First-principles data

Al3 N4 Y1 (Cm, #8), B(i) defect, an ordered alloy by DD-RSH-CAM -> B–N nearest-neighbour bond length for charge +1 1.27 angstrom, B–N nearest-neighbour bond length for charge 0 1.36 angstrom, B–N nearest-neighbour bond length for charge -1 1.42 angstrom, B–N nearest-neighbour bond length for charge -2 1.44 angstrom
Al7 In1 N8 (Cm, #8), B(i) defect, an ordered alloy by r²SCAN -> B–N nearest-neighbour bond length for charge +3 1.47 angstrom, B–N nearest-neighbour bond length for charge +2 1.55 angstrom, B–N nearest-neighbour bond length for charge +1 1.61 angstrom, B–N nearest-neighbour bond length for charge 0 1.34 angstrom
wurtzite InN, B(In) defect by r²SCAN (remark: this charge state isn't settled) -> B–N nearest-neighbour bond length for charge +4 1.46 angstrom, off-centre displacement of the B atom at charge +4 0.71 angstrom, B–N nearest-neighbour bond length for charge +1 1.52 angstrom, off-centre displacement of the B atom at charge +1 0.58 angstrom
beta-Si3N4, B(Si) defect by DD-RSH-CAM -> B–N nearest-neighbour bond length for charge +1 1.56 angstrom, off-centre displacement of the B atom at charge +1 0.07 angstrom, B–N nearest-neighbour bond length for charge 0 1.58 angstrom, off-centre displacement of the B atom at charge 0 0.12 angstrom, B–N nearest-neighbour bond length for charge -1 1.60 angstrom, off-centre displacement of the B atom at charge -1 0.02 angstrom
Al7 N8 Sc1 (Cm, #8), B(Al) defect, an ordered alloy, on the 4b site with 4 N neighbours at a mean 1.89 Å by DD-RSH-CAM (remark: this charge state isn't settled) -> B–N nearest-neighbour bond length for charge -1 1.53 angstrom, off-centre displacement of the B atom at charge -1 0.76 angstrom
C1 N4 Si2 (Aea2, #41), B(C) defect by r²SCAN -> B–N nearest-neighbour bond length for charge 0 1.30 angstrom, off-centre displacement of the B atom at charge 0 0.10 angstrom, B–N nearest-neighbour bond length for charge -1 1.30 angstrom, off-centre displacement of the B atom at charge -1 0.11 angstrom
Ta3N5 (Cmcm), interstitial B by r²SCAN -> B–N nearest-neighbour bond length for charge +3 1.47 angstrom